PBEsol predicts that a Va_{O}⁰ center (1-fold site) in Ge1 O8 Sr1 V2 [P-3, No. 147] (relative to the pure elements, supercell of 36 atoms) has an E_f of 4.45 eV.
r²SCAN+rVV10 gives Fe2 Mg1 [P63/mmc, No. 194] a density of states N(E) averaged over approximately E_F ± 0.4 eV of 0.675 states/eV per atom, a DOS spin polarization near E_F of -50.44 % and a largest local magnetic moment (spin contribution) of 2.738 μ_B.
r²SCAN+rVV10 predicts that a CrB-type YGe(100) slab (6.4 Å thick film) (remark: doubtful: it includes the strain energy of another functional's geometry) has a surface energy of 1.79 J m⁻².
r²SCAN+SOC gives a Nb_{Ti} center in B1 Rh6 Ti2 [Fm-3m, No. 225] (1/8 substitution) a ΔE_sub of 0.61 eV.